a-Al2O3 (7.2 OH/nm²), HfCl4 adsorbed, simulation cell cross-section 1.11 nm² | transition-state theory on HSE06-D3(BJ)//r²SCAN+rVV10 (remark: not checked against measurements; includes a surface proton's move; one patch of a glass that a learned potential made; the slab has a lower form) | Arrhenius activation energy of molecular desorption at 250 °C 2.62 eV | log10 of the molecular desorption rate constant in s⁻¹ at 150 °C -12.9 | log10 of the molecular desorption rate constant in s⁻¹ at 250 °C -6.9 | log10 of the molecular desorption rate constant in s⁻¹ at 350 °C -2.9 | log10 of the molecular desorption rate constant in s⁻¹ at 450 °C 0.0